Simulation summary

- Ti3C2Cl2/monolayer ZrS2: r2SCAN+rVV10 with HSE06 band edges (remark: this method failed a lab check: a barrier's change between two contacts, against spectra) electron barrier 0.257 eV, hole barrier 1.729 eV